Q: What does DFT-r2SCAN give for RaCa2MgSi2O8 (P-3)?
A: The electron DOS mass m_de is 0.39 m_e, the effective conduction band density of states (300 K) is 6.2e+18 per cm³, the gap to the next-higher conduction band is 0.71 eV, the hole eff. mass is 3.8 m_e, the density of states effective mass of holes is 5.7 m_e and the effective density of states at the valence band edge at 300 K is 3.4e+20 per cm³.

Task: estimate the r²SCAN+rVV10 result for orthorhombic Y3InTe6 (Cmc2_1, orthorhombic).
Answer: electron DOS mass m_de 1.2 m_e, effective conduction band density of states (300 K) 3.3e+19 per cm³, gap to the next-higher conduction band 0.13 eV, hole eff. mass 0.46 m_e, density of states effective mass of holes 1.1 m_e and effective density of states at the valence band edge at 300 K 3.1e+19 per cm³